When tetragonal La3Ru2Zn (P4/mmm) is calculated with r2SCAN, the energy of formation is -0.19 eV per atom.

When cubic Rb2NaPBr6 (Fm-3m) is calculated with HSE06, the computed least direct gap is 3.06 eV and the computed band gap with spin-orbit coupling is 2.76 eV.

When tetragonal rubidium tetrafluoroferrate(III) (P4/mmm) is calculated with r²SCAN+U, the largest spin moment within a sphere is 4.03 μB.

We ran r2SCAN on monoclinic Sc6GeP2S3 (C2/m) and found that its plasma frequency is 4.20 eV, its rms Fermi velocity is 6.63 ×10⁵ m/s, its resistivity times mean free path is 19.0 ×10⁻¹⁶ Ω m², its lowest plasma frequency is 4.01 eV, its highest plasma frequency is 4.32 eV and its resistivity times mean free path along best axis is 17.7 ×10⁻¹⁶ Ω m².

We ran r2SCAN on trigonal K3Na(SeO3)2 (P-3m1) and found that its r2SCAN gap without the coupling is 4.60 eV.

When Sr2Ag4In3Sn (P-4m2) is calculated with r2SCAN, the unscreened plasma energy of free electrons is 4.86 eV, the least unscreened plasma energy over polarisations is 2.39 eV, the lowest plasmon is 9.72 eV, the plasmonic quality −ε1/ε2 at 633 nm is 1.2, the sunlight absorbed by an opaque piece is 29 % and the daylight through a 10 nm film is 38 %.

We ran r2SCAN on hexagonal La3RhPt2Sn3 (P-62m) and found that its shear modulus is 47.4 GPa, its Young's modulus is 123 GPa, its Poisson ratio is 0.30, its density is 9.89 g/cm³, its hydrostatic bulk modulus is 101 GPa and its universal anisotropy index is 0.09.

We ran r2SCAN on tetragonal MnAuZn6 (P4/mmm) and found that its volume is 14.3 Å³ per atom.